Q: What does harmonic transition-state theory on r2SCAN+rVV10//rev-vdW-DF2 give for the formation of adsorbed 1,3-cyclohexadiene and O* from cyclo[CH(O)CHCH2CH2CHCH]* on Ir(211) (chd: 1,3-cyclohexadiene) (remark: the same calculation in rev-vdW-DF2 missed its lab check on barriers)?
A: The log10 of the forward rate constant in s⁻¹ (200 °C) is 3.6, the log10 of the forward rate constant in s⁻¹ (300 °C) is 5.3, the log10 of the forward rate constant in s⁻¹ (400 °C) is 6.4 and the log10 of the backward rate constant in s⁻¹ (300 °C, per site at unit coverages) is -10.2.

Task: estimate the harmonic transition-state theory on r2SCAN+rVV10//rev-vdW-DF2 result for the reaction tmm* → CH2C(CH)CH2* + H* on Ru(10-15) (tmm: trimethylenemethane) (remark: the same calculation in rev-vdW-DF2 missed its lab check on barriers).
Answer: log10 of the forward rate constant in s⁻¹ (200 °C) 8.4, log10 of the forward rate constant in s⁻¹ (300 °C) 9.3, log10 of the forward rate constant in s⁻¹ (400 °C) 9.9 and log10 of the backward rate constant in s⁻¹ (300 °C, per site at unit coverages) 3.7